Computed values

monoclinic Sn₂Zn₃MgO₈ (Pm) was studied in PBE (remark: doubtful: the cell and its end members may not have kept one structure), where its energy of mixing ΔE_mix (reference states: Mg₂SnO₄ and Zn₂SnO₄, both in space group Pbam) equals 4.317 meV/atom.